At the r2SCAN level, a free-standing 1.76 nm thick (100) film of triniobium aluminide (Nb$_{3}$Al) in Pm$\bar{3}$n (13 atomic layers thick, two Al/Nb-terminated surfaces, T = 300 K, current parallel to the more resistive in-plane <100> axis) (remark: not checked against measurements; magnetic here, unlike the bulk, perhaps spuriously; functionals differ widely on its moments) shows a ballistic conductance per width of 8.96 G₀/nm, a ballistic conductance per cross-sectional area of 0.395 ×10¹⁵ S/m², a ratio to the bulk's ballistic conductance per area of 0.410, a ratio to the bulk's conductivity (at the same constant relaxation time) of 0.246 and a share of the ballistic conductance in the better-conducting spin channel of 50 %.

At the RPBE on rescaled r2SCAN geometries level, a free-standing 1.28 nm thick (0001) film of tungsten monocarbide (WC) in P$\bar{6}$m2 (9 atomic layers, W-terminated on both sides, ordered O adlayer of 6.8 atoms/nm² on the top surface, T = 300 K, transport along [11$\bar{2}$0]) (remark: not checked against measurements) shows a ballistic conductance per width of 6.07 G₀/nm, a ballistic conductance per cross-sectional area of 0.366 ×10¹⁵ S/m², a ratio to the bulk's ballistic conductance per area of 1.33, a ratio to the bulk's conductivity (at the same constant relaxation time) of 1.31 and a ratio to the clean film's ballistic conductance (along the same crystal direction) of 0.912.